Simulation summary

r²SCAN run on amorphous Ga-Zn-O with Ga:Zn = 5:1, Ga atom (bonded to 4 O; 3.33 Å from the defect) at an O vacancy holding two H (charge 0; as two H on metals; the missing O was bonded to 2 Ga and 1 Zn; nearest metals Ga at 1.7 Å, Ga at 1.9 Å, Zn at 2.0 Å, Ga at 3.0 Å and Ga at 3.2 Å) (remark: not checked against measurements; a learned potential made the glass; with the core hole its sign may differ) finished: initial-state Ga 1s binding-energy shift (relative to its element's mean in the defect-free film) = 0.21 eV, initial-state Ga 1s binding-energy shift (relative to the same atom without the defect) = 0.23 eV
r²SCAN run on amorphous In-Ga-Zn oxide (In:Ga:Zn = 3:2:1), Ga atom (bonded to 4 O; 2.56 Å from the defect) at interstitial H (charge -1; as a hydroxyl; nearest metals Ga at 2.3 Å, Ga at 2.6 Å, Zn at 2.6 Å, Ga at 2.7 Å and In at 2.9 Å) (remark: not checked against measurements; a learned potential made the glass; it may ionize in a larger cell; metals trap two of the electrons, and in HSE06 such forms are almost never as stable as charge +1; without the cell's charged background, about 0.2 eV higher per unit of positive charge; with the core hole its sign may differ) finished: initial-state Ga 1s binding-energy shift (relative to its element's mean in the defect-free film) = 0.48 eV, initial-state Ga 1s binding-energy shift (relative to the same atom without the defect) = 0.23 eV
r²SCAN run on amorphous In-Ga-O with In:Ga = 1:5, Ga atom (bonded to 5 O; 3.78 Å from the defect) at an O vacancy holding one H (charge +1; as H on metal; the missing O was bonded to 1 In and 2 Ga; nearest metals Ga at 1.7 Å, In at 2.1 Å, Ga at 2.3 Å, Ga at 3.2 Å and Ga at 3.4 Å) (remark: not checked against measurements; a learned potential made the glass; without the cell's charged background, about 0.2 eV higher per unit of positive charge; with the core hole its sign may differ) finished: initial-state Ga 1s binding-energy shift (relative to its element's mean in the defect-free film) = -0.15 eV, initial-state Ga 1s binding-energy shift (relative to the same atom without the defect) = 0.09 eV
r²SCAN run on amorphous In-Ga-Zn-O (In:Ga:Zn = 1:2:1), Ga atom (neighbours O at 1.92, 1.93, 1.98 and 2.06 Å; H at 1.66 Å; nearest metal Zn at 2.88 Å; 1.66 Å from the defect) at an O vacancy holding one H (charge +1; as H on metal; the missing O was bonded to 1 In, 1 Ga and 1 Zn; nearest metals Zn at 2.0 Å, Ga at 2.0 Å, In at 2.9 Å, Ga at 3.1 Å and Ga at 3.2 Å) (remark: not checked against measurements; a learned potential made the glass; without the cell's charged background, about 0.2 eV higher per unit of positive charge; with the core hole its sign may differ) finished: initial-state Ga 1s binding-energy shift (relative to its element's mean in the defect-free film) = 0.67 eV, initial-state Ga 1s binding-energy shift (relative to the same atom without the defect) = 0.40 eV
r²SCAN run on amorphous In-Ga-Zn-O (In:Ga:Zn = 4:2:3), Ga atom (bonded to 5 O; 3.75 Å from the defect) at an O vacancy with one H 3.5 Å away (charge -1; as H on metal; the missing O was bonded to 3 In and 1 Zn; the metals nearest to the vacant site are In at 1.9 Å, In at 2.2 Å, In at 2.2 Å, In at 2.4 Å and Zn at 2.9 Å) (remark: not checked against measurements; a learned potential made the glass; it may ionize in a larger cell; metals trap two of the electrons, and in HSE06 such forms are almost never as stable as charge +1; without the cell's charged background, about 0.2 eV higher per unit of positive charge; with the core hole its sign may differ) finished: initial-state Ga 1s binding-energy shift (relative to its element's mean in the defect-free film) = -0.27 eV, initial-state Ga 1s binding-energy shift (relative to the same atom without the defect) = -0.07 eV
r²SCAN run on amorphous In-Ga-O with In:Ga = 3:1, Ga atom (neighbours O at 1.82, 1.85 and 1.87 Å; H at 1.57 Å; nearest metal In at 3.24 Å; 1.57 Å from the defect) at interstitial H (charge -1; as H on metal; nearest metals Ga at 1.6 Å, In at 2.4 Å, In at 3.1 Å, In at 3.3 Å and Ga at 3.6 Å) (remark: not checked against measurements; a learned potential made the glass; usually not the lowest form at this charge; includes a lasting rearrangement of the glass; without the cell's charged background, about 0.2 eV higher per unit of positive charge; with the core hole its sign may differ) finished: initial-state Ga 1s binding-energy shift (relative to its element's mean in the defect-free film) = 0.15 eV, initial-state Ga 1s binding-energy shift (relative to the same atom without the defect) = 0.20 eV
r²SCAN run on amorphous Ga2O3, Ga atom (bonded to 4 O; 3.15 Å from the defect) at an O vacancy (charge +2; the missing O was bonded to 2 Ga; nearest metals Ga at 2.5 Å, Ga at 2.9 Å, Ga at 3.2 Å, Ga at 3.4 Å and Ga at 3.6 Å) (remark: not checked against measurements; a learned potential made the glass; includes a lasting rearrangement of the glass; without the cell's charged background, about 0.2 eV higher per unit of positive charge; with the core hole its sign may differ) finished: initial-state Ga 1s binding-energy shift (relative to its element's mean in the defect-free film) = -0.17 eV, initial-state Ga 1s binding-energy shift (relative to the same atom without the defect) = 0.03 eV
r²SCAN run on amorphous In-Ga-O with In:Ga = 2:1, Ga atom (bonded to 4 O; 3.45 Å from the defect) at interstitial H (charge -1; as H on metal; nearest metals In at 1.8 Å, In at 1.8 Å, Ga at 3.0 Å, Ga at 3.1 Å and In at 3.3 Å) (remark: not checked against measurements; a learned potential made the glass; usually not the lowest form at this charge; without the cell's charged background, about 0.2 eV higher per unit of positive charge; with the core hole its sign may differ) finished: initial-state Ga 1s binding-energy shift (relative to its element's mean in the defect-free film) = -0.13 eV, initial-state Ga 1s binding-energy shift (relative to the same atom without the defect) = -0.13 eV
r²SCAN run on amorphous In-Ga-Zn oxide (In:Ga:Zn = 2:1:2), Ga atom (bonded to 5 O; to 4 O without the defect; 3.50 Å from the defect) at an O vacancy (charge 0; the missing O was bonded to 1 In, 1 Ga and 1 Zn; nearest metals Ga at 1.6 Å, In at 1.6 Å, Zn at 2.0 Å, In at 3.3 Å and Zn at 3.4 Å) (remark: not checked against measurements; a learned potential made the glass; with the core hole its sign may differ) finished: initial-state Ga 1s binding-energy shift (relative to its element's mean in the defect-free film) = 0.06 eV, initial-state Ga 1s binding-energy shift (relative to the same atom without the defect) = -0.26 eV
r²SCAN run on amorphous Ga-Zn-O with Ga:Zn = 1:2, Ga atom (bonded to 4 O; 2.71 Å from the defect) at interstitial H (charge -1; as H on metal; nearest metals Zn at 1.7 Å, Zn at 1.7 Å, Zn at 2.6 Å, Ga at 2.7 Å and Zn at 2.7 Å) (remark: not checked against measurements; a learned potential made the glass; usually not the lowest form at this charge; without the cell's charged background, about 0.2 eV higher per unit of positive charge; with the core hole its sign may differ) finished: initial-state Ga 1s binding-energy shift (relative to its element's mean in the defect-free film) = 0.03 eV, initial-state Ga 1s binding-energy shift (relative to the same atom without the defect) = -0.09 eV
r²SCAN run on amorphous InGaZnO4 (cooled at 3 K/ps), Ga atom (with a share of the trapped electrons; neighbours O at 1.87, 1.90 and 1.91 Å; nearest metal Ga at 2.54 Å; 1.59 Å from the defect) at an O vacancy with one H 2.2 Å away (charge -1; as H on metal; the missing O was bonded to 2 Ga and 1 Zn; the metals nearest to the vacant site are Ga at 1.6 Å, Ga at 1.6 Å, Zn at 2.1 Å, Ga at 3.2 Å and Zn at 3.4 Å) (remark: not checked against measurements; a learned potential made the glass; metals trap two of the electrons, and in HSE06 such forms are almost never as stable as charge +1; without the cell's charged background, about 0.2 eV higher per unit of positive charge; with the core hole its sign may differ) finished: initial-state Ga 1s binding-energy shift (relative to its element's mean in the defect-free film) = 0.13 eV, initial-state Ga 1s binding-energy shift (relative to the same atom without the defect) = -0.03 eV
r²SCAN run on amorphous In-Ga oxide (In:Ga = 1:2), Ga atom (bonded to 4 O; 2.91 Å from the defect) at an O vacancy holding two H (charge +2; as one H on metal and a hydroxyl; the missing O was bonded to 2 In and 1 Ga; nearest metals Ga at 1.9 Å, In at 2.3 Å, In at 2.4 Å, In at 3.4 Å and Ga at 3.5 Å) (remark: not checked against measurements; a learned potential made the glass; includes a lasting rearrangement of the glass; without the cell's charged background, about 0.2 eV higher per unit of positive charge; with the core hole its sign may differ) finished: initial-state Ga 1s binding-energy shift (relative to its element's mean in the defect-free film) = 0.09 eV, initial-state Ga 1s binding-energy shift (relative to the same atom without the defect) = -0.02 eV
r²SCAN run on amorphous In-Ga-Zn-O (In:Ga:Zn = 3:1:2), Ga atom (bonded to 4 O; 2.86 Å from the defect) at an O vacancy (charge 0; the missing O was bonded to 3 In and 1 Ga; nearest metals In at 1.9 Å, In at 2.1 Å, In at 2.3 Å, Ga at 2.9 Å and Zn at 3.3 Å) (remark: not checked against measurements; a learned potential made the glass; with the core hole its sign may differ) finished: initial-state Ga 1s binding-energy shift (relative to its element's mean in the defect-free film) = 0.11 eV, initial-state Ga 1s binding-energy shift (relative to the same atom without the defect) = 0.06 eV
r²SCAN run on amorphous In-Ga-Zn-O (In:Ga:Zn = 1:4:1), Ga atom (bonded to 4 O; to 5 O without the defect; 2.47 Å from the defect) at an O vacancy holding one H (charge +1; as H on metal; the missing O was bonded to 1 In and 3 Ga; nearest metals Ga at 1.9 Å, Ga at 2.1 Å, Ga at 2.5 Å, In at 2.5 Å and Ga at 3.2 Å) (remark: not checked against measurements; a learned potential made the glass; without the cell's charged background, about 0.2 eV higher per unit of positive charge; with the core hole its sign may differ) finished: initial-state Ga 1s binding-energy shift (relative to its element's mean in the defect-free film) = 0.19 eV, initial-state Ga 1s binding-energy shift (relative to the same atom without the defect) = 0.31 eV
r²SCAN run on amorphous In-Ga-Zn-O (In:Ga:Zn = 3:1:1), Ga atom (with a share of the trapped electrons; neighbours O at 1.89, 1.91 and 1.95 Å; nearest metal In at 2.66 Å; 1.62 Å from the defect) at an O vacancy holding one H (charge -1; as H on metal; the missing O was bonded to 3 In and 1 Ga; nearest metals Ga at 1.6 Å, In at 1.8 Å, In at 2.3 Å, In at 2.7 Å and In at 3.4 Å) (remark: not checked against measurements; a learned potential made the glass; metals trap two of the electrons, and in HSE06 such forms are almost never as stable as charge +1; without the cell's charged background, about 0.2 eV higher per unit of positive charge; with the core hole its sign may differ) finished: initial-state Ga 1s binding-energy shift (relative to its element's mean in the defect-free film) = 0.29 eV, initial-state Ga 1s binding-energy shift (relative to the same atom without the defect) = 0.23 eV
r²SCAN run on amorphous In-Ga-Zn-O (In:Ga:Zn = 1:3:6), Ga atom (bonded to 5 O; to 4 O without the defect; 2.64 Å from the defect) at interstitial H (charge -1; as a hydroxyl; nearest metals Zn at 2.6 Å, Zn at 2.6 Å, Zn at 2.6 Å, Ga at 2.6 Å and Zn at 2.8 Å) (remark: not checked against measurements; a learned potential made the glass; it may ionize in a larger cell; metals trap two of the electrons, and in HSE06 such forms are almost never as stable as charge +1; includes a lasting rearrangement of the glass; without the cell's charged background, about 0.2 eV higher per unit of positive charge; with the core hole its sign may differ) finished: initial-state Ga 1s binding-energy shift (relative to its element's mean in the defect-free film) = 0.03 eV, initial-state Ga 1s binding-energy shift (relative to the same atom without the defect) = -0.12 eV
r²SCAN run on amorphous In-Ga oxide (In:Ga = 1:1), Ga atom (bonded to 4 O; to 5 O without the defect; 2.86 Å from the defect) at interstitial H (charge -1; as H on metal; nearest metals Ga at 1.5 Å, Ga at 2.6 Å, Ga at 2.9 Å, In at 2.9 Å and Ga at 3.0 Å) (remark: not checked against measurements; a learned potential made the glass; usually not the lowest form at this charge; includes a lasting rearrangement of the glass; without the cell's charged background, about 0.2 eV higher per unit of positive charge; with the core hole its sign may differ) finished: initial-state Ga 1s binding-energy shift (relative to its element's mean in the defect-free film) = -0.32 eV, initial-state Ga 1s binding-energy shift (relative to the same atom without the defect) = -0.30 eV
r²SCAN run on amorphous In-Ga-Zn-O (In:Ga:Zn = 1:1:4), Ga atom (bonded to 4 O; 2.94 Å from the defect) at an O vacancy (charge +2; the missing O was bonded to 1 In, 1 Ga and 2 Zn; nearest metals Zn at 2.1 Å, Zn at 2.3 Å, Ga at 2.3 Å, In at 2.6 Å and Ga at 2.9 Å) (remark: not checked against measurements; a learned potential made the glass; without the cell's charged background, about 0.2 eV higher per unit of positive charge; with the core hole its sign may differ) finished: initial-state Ga 1s binding-energy shift (relative to its element's mean in the defect-free film) = 0.37 eV, initial-state Ga 1s binding-energy shift (relative to the same atom without the defect) = 0.13 eV
r²SCAN run on amorphous In-Ga-Zn-O (In:Ga:Zn = 2:3:1), Ga atom (neighbours O at 1.80, 1.85, 1.88 and 1.90 Å; nearest metal Ga at 3.18 Å), melt-quench model no. 5, without defects (remark: not checked against measurements; a learned potential made the glass) finished: initial-state Ga 1s binding-energy shift (relative to its element's mean in the defect-free film) = -0.20 eV
r²SCAN run on amorphous In-Ga-Zn-O (In:Ga:Zn = 5:1:6), Ga atom (bonded to 5 O; to 4 O without the defect; 3.27 Å from the defect) at an O vacancy (charge +2; the missing O was bonded to 4 Zn; nearest metals Zn at 2.0 Å, Zn at 2.1 Å, Zn at 2.1 Å, Zn at 2.3 Å and Ga at 3.3 Å) (remark: not checked against measurements; a learned potential made the glass; without the cell's charged background, about 0.2 eV higher per unit of positive charge; with the core hole its sign may differ) finished: initial-state Ga 1s binding-energy shift (relative to its element's mean in the defect-free film) = -0.18 eV, initial-state Ga 1s binding-energy shift (relative to the same atom without the defect) = 0.00 eV
r²SCAN run on amorphous Ga-Zn-O with Ga:Zn = 2:1, Ga atom (neighbours O at 1.80, 1.84, 1.87 and 1.88 Å; nearest metal Ga at 2.93 Å; 2.28 Å from the defect) at interstitial H (charge +1; as a hydroxyl; nearest metals Ga at 2.3 Å, Ga at 2.4 Å, Ga at 2.6 Å, Ga at 3.3 Å and Ga at 3.3 Å) (remark: not checked against measurements; a learned potential made the glass; without the cell's charged background, about 0.2 eV higher per unit of positive charge; with the core hole its sign may differ) finished: initial-state Ga 1s binding-energy shift (relative to its element's mean in the defect-free film) = 0.06 eV, initial-state Ga 1s binding-energy shift (relative to the same atom without the defect) = 0.22 eV